Calculations on the gas-phase dissociation Mg(tBu)2 → Mg(tBu) + tBu with PBE0-D3(BJ)//ωB97X-D3(BJ) (remark: not checked against measurements) yield a bond dissociation energy (BDE) at 0 K of 1.69 eV. Calculations on the gas-phase dissociation Te(NH2)(OtBu) → Te(OtBu) + NH2 with ωB97M-V//ωB97X-D3(BJ) (remark: not checked against measurements) yield a bond dissociation energy (BDE) at 0 K of 2.39 eV. Calculations on loss of the hmds ligand from gas-phase SnH3(hmds) to give SnH3 (hmds: bis(trimethylsilyl)amido) with ωB97M-V//ωB97X-D3(BJ) (remark: not checked against measurements) yield a bond dissociation energy (BDE) at 0 K of 3.41 eV. Calculations on the gas-phase dissociation Cr(CO)4(NMe3) → Cr(CO)4 + NMe3 with r2SCAN-D4//ωB97X-D3(BJ) (remark: not checked against measurements) yield a bond dissociation energy (BDE) at 0 K of 1.58 eV.